Computed values

Within r2SCAN meta-GGA, CaBe2N2 (space group I4/mcm) (temperature: 300) is found to have a lattice thermal conductivity along [001] at 300 K obtained by solving the BTE with r2SCAN force constants of 8.09 W/m-K. Within r2SCAN, at 0 K, by one route, LiAl2NbN4 (space group Pmn21) is found to have a Psp of 122.3 μC/cm2.